Calculations on C on S's site beside C on S's site across the layer in free-standing monolayer 2H-MoS2 with r²SCAN+rVV10 (remark: a lower bound, as the guest's own compounds aren't counted; not checked against measurements) yield a formation energy when neutral (Mo-rich, with C from graphite) of 4.47 eV and a formation energy when neutral (S-rich, with C from graphite) of 7.24 eV.
With HSE06, we obtain for Y on W's site beside an adatom of H in free-standing monolayer 2H-WS2 (remark: the same atoms are lower as another defect; not checked against measurements) a formation energy when neutral (from hcp Y, H2 gas and bcc W) of 1.37 eV.
Calculations on Nb on W's site beside F on Se's site in free-standing monolayer 2H-WSe2 with rev-vdW-DF2 (remark: not checked against measurements) yield a formation energy when neutral (from bcc Nb, F2 gas, bcc W and solid Se) of -2.76 eV.